{"formula": "Hf2CrFe3", "sg": "R-3m", "xc": "r²SCAN", "volume [Å³ per atom]": 14.5}
{"formula": "RbNa2SbO4", "sg": "I-42m", "xc": "r²SCAN", "volume [Å³ per atom]": 16.9}